Task: estimate the rev-vdW-DF2 result for an ordered monolayer of C6H6O (R-OH → RO* + H*, R = phenyl, H* on a surface anion) on bare α-Al2O3(0001) (remark: this kind of calculation missed its lab check).
Answer: surface coverage that minimizes the energy per molecule (out of 2.56, 3.41 and 5.11) 2.56 molecules/nm²

Q: What does optB88-vdW on rev-vdW-DF2 geometries give for an ordered monolayer of the thiol C11H24S (R-SH → RS* + H*, R = undecyl, H* on a surface anion) on clean Cu<sub>2</sub>O(111) surface (remark: this kind of calculation missed its lab check; a non-stoichiometric surface may be more stable; at one density or more, the molecules pull a cation off the surface, and may etch it; at one density or more, includes a rearrangement of the surface)?
A: The most favorable packing density by energy per molecule (3.23 or 4.84) is 4.84 molecules/nm².

Q: What does BEEF-vdW on rev-vdW-DF2 geometries give for an ordered monolayer of the silanetriol C10H7F17O3Si (O-H* + R-Si(OH)3 → O-Si(OH)2R* + H2O, R = 1H,1H,2H,2H-perfluorodecyl) on OH-terminated α-quartz SiO<sub>2</sub>(0001) with 9.7 geminal OH groups per nm² (remark: this kind of calculation missed its lab check; the silanes aren't cross-linked)?
A: The most favorable packing density by energy per molecule (2.44 or 3.25) is 2.44 molecules/nm².

Q: What does rev-vdW-DF2 give for an ordered monolayer of the amine C8H19N (R-NH2 → RNH2*, R = octyl) on bare m-WO<sub>3</sub>(001) surface (remark: this kind of calculation missed its lab check)?
A: The most favorable packing density by energy per molecule (1.84 or 3.69) is 3.69 molecules/nm².

Q: What does rev-vdW-DF2 give for an ordered monolayer of the phosphonic acid C18H39O3P (R-PO(OH)2 → RPO3* + H2, R = octadecyl) on clean TiN(100) surface (remark: this kind of calculation missed its lab check; at one density or more, includes a rearrangement of the surface)?
A: The surface coverage that minimizes the energy per molecule (out of 3.2, 3.74 and 4.48) is 3.20 molecules/nm².

Q: What does rev-vdW-DF2 give for an ordered monolayer of the alcohol C18H38O (R-OH → RO* + H*, R = octadecyl, H* on a surface anion) on bare m-HfO<sub>2</sub>(001) surface (remark: this kind of calculation missed its lab check)?
A: The most favorable packing density by energy per molecule (2.53 or 3.79) is 2.53 molecules/nm².

Q: What does rev-vdW-DF2 give for an ordered monolayer of the sulfonic acid C8H18O3S (R-SO3H → RSO3* + H*, R = octyl, H* on a surface anion) on bare anatase TiO<sub>2</sub>(101) slab (remark: this kind of calculation missed its lab check)?
A: The surface coverage that minimizes the energy per molecule (out of 2.58, 3.45 and 5.17) is 2.58 molecules/nm².

Q: What does rev-vdW-DF2 give for an ordered monolayer of the thiol C4H10S (R-SH → RS* + ½ H2, R = butyl) on bare Cu(100) substrate (remark: this kind of calculation missed its lab check; without the metal adatoms that real thiolates bind)?
A: The surface coverage that minimizes the energy per molecule (out of 3.94, 4.51 and 5.26) is 3.94 molecules/nm².

Task: estimate the optB88-vdW on rev-vdW-DF2 geometries result for an ordered monolayer of the phosphonic acid C11H23O3P (R-PO(OH)2 → RPO3H* + ½ H2, R = undec-10-enyl) on bare Co(0001) substrate (remark: this kind of calculation missed its lab check).
Answer: surface coverage that minimizes the energy per molecule (out of 3.17, 3.81 and 4.76) 4.76 molecules/nm²

Q: What does BEEF-vdW on rev-vdW-DF2 geometries give for an ordered monolayer of the amine C4H11N (R-NH2 → RNH2*, R = butyl) on bare Ru(0001) (remark: this kind of calculation missed its lab check)?
A: The surface coverage that minimizes the energy per molecule (out of 3.97, 4.54 and 5.29) is 4.54 molecules/nm².

Task: estimate the optB88-vdW on rev-vdW-DF2 geometries result for an ordered monolayer of the silanetriol C18H40O3Si (O-H* + R-Si(OH)3 → O-Si(OH)2R* + H2O, R = octadecyl) on 4H-SiC(0001), with one OH on each top Si atom (remark: this kind of calculation missed its lab check; on the hexagonally stacked one of this polytype's two terraces; the silanes aren't cross-linked; at one density or more, a proton has passed between the heads, so the equation gives their average form).
Answer: surface coverage that minimizes the energy per molecule (out of 3.49, 4.07 and 4.88) 4.07 molecules/nm²

Q: What does r²SCAN+rVV10 on rev-vdW-DF2 geometries give for an ordered monolayer of the thiol C8H18S (R-SH → RS* + H*, R = octyl, H* on a surface anion) on bare rutile SnO2(110) (remark: this kind of calculation missed its lab check; sensitive to the slab's thickness; at one density or more, the slab's gap closes, so charge may pass between its sides)?
A: The surface coverage that minimizes the energy per molecule (out of 2.33, 3.11 and 4.66) is 2.33 molecules/nm².

Task: estimate the BEEF-vdW on rev-vdW-DF2 geometries result for an ordered monolayer of the thiol C6H6S (R-SH → RS* + ½ H2, R = phenyl) on bare Pt(111) substrate (remark: this kind of calculation missed its lab check).
Answer: surface coverage that minimizes the energy per molecule (out of 3.75, 4.28 and 5) 3.75 molecules/nm²

Q: What does optB88-vdW on rev-vdW-DF2 geometries give for an ordered monolayer of the phosphonic acid C6H7O3P (R-PO(OH)2 → RPO3* + H2, R = phenyl) on bare Mo(110) (remark: this kind of calculation missed its lab check)?
A: The surface coverage that minimizes the energy per molecule (out of 3.58, 4.09 and 4.77) is 3.58 molecules/nm².

Q: What does rev-vdW-DF2 give for an ordered monolayer of the phosphonic acid C12H27O3P (R-PO(OH)2 → RPO3H* + ½ H2, R = dodecyl) on bare Ta(110) substrate (remark: this kind of calculation missed its lab check)?
A: The surface coverage that minimizes the energy per molecule (out of 3.72, 4.35 and 5.21) is 4.35 molecules/nm².

Q: What does BEEF-vdW on rev-vdW-DF2 geometries give for an ordered monolayer of the phosphonic acid C11H25O3P (R-PO(OH)2 → RPO3H* + ½ H2, R = undecyl) on bare W(110) substrate (remark: this kind of calculation missed its lab check)?
A: The surface coverage that minimizes the energy per molecule (out of 3.54, 4.04 and 4.72) is 4.72 molecules/nm².